[DFT-r2SCAN] C15 Ru2La (Fd-3m), neutral missing ruthenium atom, at the Ru-rich extreme: unrelaxed defect formation energy = 1.02 eV, variation of the total magnetic moment = 0.0 μB
[DFT-r2SCAN] AgSn2(PO4)3 (R-3c), neutral P vacancy, P-rich: unrelaxed defect formation energy = 16.53 eV, variation of the total magnetic moment = 1 μB
[DFT-r2SCAN] rhombohedral ordered Mg0.5Zn0.5Se0.5S0.5 (R3m), neutral missing sulfur atom, at the S-rich extreme: unrelaxed defect formation energy = 4.84 eV, variation of the total magnetic moment = 0.0 μB
[r²SCAN+rVV10] tetragonal ZnBr2 (I41/acd), neutral missing bromine atom, lattice site 16d, (x, y, z) = (0, 0.25, 0.0), μ_Br at the Br-rich limit: unrelaxed defect formation energy = 3.67 eV, variation of the total magnetic moment = 1 μB
[r²SCAN+rVV10] rhombohedral Tc3Th8Te4S (R-3m), neutral missing technetium atom, at the Tc-rich extreme: unrelaxed defect formation energy = 1.24 eV, variation of the total magnetic moment = 0.0 μB
[DFT-r2SCAN] S-phase Al2CuMg, neutral missing copper atom, at the Cu-rich extreme: unrelaxed defect formation energy = 1.34 eV, variation of the total magnetic moment = 0.0 μB
[r²SCAN+rVV10] antiperovskite AlLa3N, neutral missing nitrogen atom, at the N-rich extreme: unrelaxed defect formation energy = 4.36 eV
[DFT-r2SCAN] hexagonal BaBF10P (P-62m), neutral missing fluorine atom, Wyckoff 3f, x = 0.41, y = 0, z = 0, fluorine-rich growth conditions: unrelaxed defect formation energy = 5.32 eV, variation of the total magnetic moment = 1 μB